compound, symmetry, system, method, density of states within about 0.2 eV of the Fermi level [states/eV per atom], spin polarisation near the Fermi level [%]
tetragonal Ca₂Cr₂O₅, P4/mmm, lattice fixed to that of Ca₂Ti₂O₅, r2SCAN meta-GGA, 0.276, 99.98